Simulation summary

compound & space group & system & theory & remark & result \\
\hline
cubic GaAs & - & W$_{Ga}$ defect, charge +1, spin 1, about Td symmetry, nucleus: As with 1 W at 2.46 Å and 3 Ga at 2.49 Å, 2.46 Å from the atom with the most spin, mean of 4 alike & HSE06 & the isotropic part lacks core polarization; in a test radical the isotropic part was over 25% off the all-electron value & isotropic hyperfine coupling to arsenic-75 -42.0 MHz; ⁷⁵As anisotropic HFCC (A∥ − A$_{iso}$)/2 -5.69 MHz \\
rock-salt PbSe & Fm-3m & Ir on Pb's site & r2SCAN+rVV10 with HSE06 band edges + a hydrogenic model with r2SCAN's band mass & spin-orbit coupling matters here, and is left out; less sure for a partly filled d or f shell; this method missed its lab check & (+1/0) defect level above the top of the valence band 0.72 eV; (+1/0) defect level below the bottom of the conduction band 0.00 eV \\
one cadmium atom on an unsupported 1T-SnS$_2$ monolayer with two sulfur vacancies, one on each side, at the closest possible distance & - & - & rev-vdW-DF2 on r2SCAN+rVV10 geometries & the same calculation in r2SCAN+rVV10 missed its lab check & −ΔE$_{ads}$ at the most stable site, relative to the free atom 0.34 eV; transition-state energy for penetration relative to the free atom 0.45 eV; energy change from an adatom on the pristine sheet to the most stable site -0.29 eV; transition-state energy for passing through the sheet, relative to an adatom on the pristine sheet 0.50 eV \\
wurtzite ZnO(10$\bar{1}$0) bearing 11.9 F per nm² after fluorination & - & C atom (bonded to H and 2 O) of intact adsorbed HCOOH, adsorption density 0.75 nm⁻² & r2SCAN on r2SCAN+rVV10 geometries & the surface is metastable, as it has a lower form; at best metastable, as a reacted form is lower; less sure, as electrons probably drifted into a level that the hole pulls down & final-state Bader charge of C, including the core-hole charge 0.49 e; Bader electrons gained by the adsorbate upon core-hole creation (overestimates the charge transfer) 0.40 \\
single-electron reduction of the [NiCl$_4$(H$_2$O)$_2$]⁻ monoanion to the [NiCl$_4$(H$_2$O)$_2$]²⁻ dianion in aqueous solution & - & - & r2SCAN-D4/SMD//B3LYP-D4 with no outer waters and a literature proton hydration energy & the same calculation in ωB97M-V/SMD missed its lab check; the method's mean absolute error on like measurements is 0.26 V; a species may have a lower form & standard reduction potential vs. SHE 1.05 V \\
unsupported (101) nanosheet comprising 6 cationic layers of t-Hf$_{0.5}$Zr$_{0.5}$O$_2$ (P42/nmc) & - & indexed on a 3.6 × 3.6 × 5.2 Å cell, Hf and Zr in alternate planes, with 2 H2O taken up on each face, doped with 1 Ti for Hf per 45 Å² cell, dopants in the middle layers & r2SCAN+rVV10 & not checked against measurements; the doped film is only metastable; sensitive to the arrangement of H & average bond-vector distortion on doping, cation layer 1 counted from the higher-vacuum-level face of the undoped film 0.03 Å; average bond-vector distortion on doping, cation layer 2 counted from the higher-vacuum-level face of the undoped film 0.08 Å; average bond-vector distortion on doping, cation layer 3 counted from the higher-vacuum-level face of the undoped film 0.14 Å; average bond-vector distortion on doping, cation layer 4 counted from the higher-vacuum-level face of the undoped film 0.09 Å; average bond-vector distortion on doping, cation layer 5 counted from the higher-vacuum-level face of the undoped film 0.03 Å; average bond-vector distortion on doping, cation layer 6 counted from the higher-vacuum-level face of the undoped film 0.04 Å \\
clean ($\bar{1}$11) face of HfO$_2$ in the monoclinic phase & - & Al atom (bonded to 3 C, and to O of the surface) of intact adsorbed AlMe3, adsorption density 0.76 nm⁻² & HSE06 ΔSCF on r2SCAN+rVV10 geometries & its lab check passed, but had no case like this; its calibration, in a metal, may not carry over & binding energy E$_b$ of the aluminum 2p3/2 level with respect to the vacuum level of the surface without adsorbates (calibrated to one measured line) 77.44 eV \\
A-La$_2$O$_3$ & - & Al$_{La}$–Hf$_{La}$ complex, charge -1, C1 symmetry, local vibrational mode: the highest of 4 found about its light atoms, mainly a stretch of O-Al & PBEsol at r2SCAN's lattice & its lab check passed, but had no case like this & wave number within the harmonic approximation 696 cm^-1 \\
amorphous InGaO_x (In/Ga = 1/2) & - & Ga atom (neighbours O at 1.81, 1.86 and 1.88 Å; H at 1.58 Å; nearest metal Ga at 2.90 Å; 1.58 Å from the defect) at an O vacancy holding one H (charge 0; as H on metal; the missing O was bonded to 1 In and 2 Ga; nearest metals Ga at 1.7 Å, In at 2.1 Å, Ga at 2.4 Å, In at 3.0 Å and Ga at 3.6 Å) & HSE06 on r2SCAN geometries & a learned potential made the glass; it may ionize in a larger cell; this form is never the stable one in HSE06 & s contribution to the local spin moment in the PAW sphere 0.007 electrons; p-orbital spin population in the atom's PAW sphere 0.014 electrons; d-orbital spin population in the atom's PAW sphere 0.003 electrons \\
CNH$_2$* → NH$_2$* + C* step on the mixed Mo/Si-terminated (110) surface of tetragonal MoSi$_2$ & - & - & RPBE//rev-vdW-DF2 & - & energy barrier for the surface reaction from the adsorbed initial state 1.25 eV \\
bare bixbyite In2O3(111) & - & C atom (bonded to 3 H and C) of intact adsorbed acetic acid, coverage 0.56 per nm² & HSE06 ΔSCF on r2SCAN+rVV10 geometries & at best metastable, as a reacted form is lower & binding energy E$_b$ of the carbon 1s level with respect to the vacuum level of the surface without adsorbates (calibrated to one measured line) 289.11 eV \\
4H-SiC & P6$_3$mc & Va$_{C}$–Va$_{Si}$ complex, minimum-energy configuration at every charge state & DD-r2SCAN & the spin is unsure; its two charges lie on unlike sites or axes; not checked against measurements & (0/-1) defect level above the top of the valence band 2.16 eV; pressure coefficient of ε(0/-1) − E$_V$ 6 meV/GPa; d[E$_C$ − ε(0/-1)]/dP -3 meV/GPa \\